formula & symmetry & case & method & result \\
\hline
LiScCuAl intermetallic & F$\bar{4}$3m & - & r2SCAN meta-GGA & density 3.93 g/cm³; energy above competing phases -18 meV/atom; cohesive energy 3.66 eV/atom; states at Fermi level 0.08 per eV per atom \\
In$_{24}$Al$_{7}$BN$_{32}$ & P1 & - & r2SCANh & calculated band gap 1.23 eV \\
Rh$_{2}$ZnGa intermetallic & P4/mmm & (110) slab & r2SCAN meta-GGA & work function 4.74 eV \\
BaSBr & Immm & - & HSE06 hybrid DFT & calculated band gap 3.43 eV \\